{"compound": "C8Nb3Ti5", "space_group": "R3m", "method": "HISS", "electronic DOS in a window of about ±0.4 eV centered on the Fermi energy [states/eV per atom]": 0.184}
{"compound": "MnTa2W(110) surface", "space_group": "Fm-3m", "system": "4.4 Å thick film", "method": "DFT (PBEsol)", "surface formation energy [J/m²]": 3.01}
{"compound": "IrKS2", "space_group": "P-3m1", "method": "PET-MAD-S 1.6 (machine-learned potential)", "cell volume per atom [Å³/atom]": 20.3}
{"compound": "F6InMoZn", "space_group": "P312", "method": "MACE-MPA-0 (machine-learned potential)", "elastic stiffness c44 [GPa]": 9.47, "νH": 0.325, "longitudinal sound velocity vl (polycrystalline) [km/s]": 3.501, "aggregate shear-wave velocity VS [km/s]": 1.781, "Debye temperature from elastic constants [K]": 225.8}
{"compound": "mercury(II) sulfide", "space_group": "Pnma", "method": "PBEsol+D3", "directionally averaged hole effective mass (harmonic mean) [m_0]": 0.733}
{"compound": "ordered Mg0.5Hg0.5Se", "space_group": "Pmn21", "method": "hybrid DFT (HSE06)", "calculated largest eigenvalue gap in the neighborhood of the Fermi level [eV]": 1.311, "calculated energy of the lowest unoccupied state relative to the highest occupied state [eV]": 1.311}
{"compound": "Co8Pt3", "space_group": "C2/m", "method": "r2SCAN+rVV10", "total magnetic moment per atom [Bohr magnetons per atom]": 1.50}
{"compound": "MgO8Sc4Zn", "space_group": "R3m", "system": "neutral V_O (next to 3 Sc and 1 Zn), 28 atoms per supercell", "method": "DFT (r2SCAN)", "calculated largest eigenvalue gap in the neighborhood of the Fermi level [eV]": 2.038, "calculated energy of the lowest unoccupied state relative to the highest occupied state [eV]": 2.038}
{"compound": "CaGe2Pd4(001) surface", "space_group": "P42/mnm", "system": "3.9 Å thick film", "method": "hybrid DFT (HSE06)", "calculated bandgap energy [eV]": 0.00}
{"compound": "Ag8Au2Zn", "system": "(001)-oriented film, film thickness ~12 Å, plane indexed on the ordered lattice, Cu replacing the outermost Ag atoms", "method": "DFT (PBEsol)", "electronic DOS in a window of about ±0.2 eV centered on the Fermi energy [states/eV per atom]": 0.277}
{"compound": "AlBCu2Se4", "space_group": "I-4", "method": "PET-MAD-S 1.6 (machine-learned potential)", "elastic stiffness c44 [GPa]": 49.39, "νH": 0.289, "longitudinal sound velocity vl (polycrystalline) [km/s]": 4.881, "aggregate shear-wave velocity VS [km/s]": 2.658, "Debye temperature from elastic constants [K]": 329.5}
{"compound": "GdKTe2", "space_group": "R-3m", "method": "HSE12", "calculated bandgap energy [eV]": 1.86}